First-principles data

[r²SCAN with semicore states] amorphous InGaZnO4 of low density (5.53 g/cm³), O atom (bonded to 3 Ga at 1.85 to 1.93 Å), defect-free, quenched sample 3 (remark: such values missed their lab check; a learned potential made the glass): ¹⁷O quadrupole coupling constant (C_Q) = 6.00 MHz